PW91 run on TiNbSi4 (Amm2), neutral Nb vacancy, 30-atom cell finished: density of states within about 0.4 eV of the Fermi level = 0.317 states/eV per atom
DFT (PBEsol) run on Al3Cu5 (C2/m, monoclinic), Zn_Cu defect (next to 2 Al and 10 Cu), 1 in 15 finished: mean distance from the doped site to its 12 nearest neighbours = 2.630 Å, change in volume per atom = 0.809 %
DFT (PBEsol) run on Ca2Ge2Sn (P4/mbm, tetragonal), Sn_Ca× defect, 30-atom cell, from the pure elements finished: formation energy = 2.1 eV
DFT (PBE) run on GaAlB4N6 (P3m1) finished: lattice constant a = 2.769 Å, lattice constant c = 13.81 Å